1. B1 Ca3 N3 (110) surface (P4/mmm), 7.6 Å thin film: revPBE (remark: doubtful: it includes the strain energy of another functional's geometry) surface energy γ 0.57 J/m²
2. HgZnSeTe (P3m1), (11-20) surface, 6.5 Å film: PBEsol+D3(BJ) (remark: doubtful: it includes the strain energy of another functional's geometry) surface energy γ 0.46 J/m²
3. herzenbergite (SnS), (010) surface, 4.0 Å thin film: PBE+rVV10L (remark: doubtful: it includes the strain energy of another functional's geometry) surface energy γ 0.38 J/m²
4. reidite (ZrSiO₄) (I4₁/a), (001) surface, 8.0 Å thin film: PBE+rVV10L (remark: doubtful: it includes the strain energy of another functional's geometry) surface energy γ 1.14 J/m²
5. cubic ScN (001) surface, 15.8 Å thin film: PBE surface energy γ 1.18 J/m²
6. MgSn (Pmmn), (100) surface, 5.3 Å film: LDA surface energy γ 0.61 J/m²
7. Co1 Ni2 Si6 (100) surface (Immm), 5.7 Å thin film: LDA (remark: doubtful: it includes the strain energy of another functional's geometry) surface energy γ 1.90 J/m²
8. NbP (I41md), (110) surface, 7.1 Å film: PET-OMAD-S+D3(BJ) (machine-learned potential) surface energy γ 3.25 J/m²